DFT results

crystal  symmetry  theory  remark  mixing enthalpy with respect to P-62m PdNiSi and P-62m IrNiSi [meV atom⁻¹]
IrPd2Ni3Si3  Amm2, no. 38  r2SCAN+rVV10  doubtful: it includes the strain energy of another functional's geometry  -3.907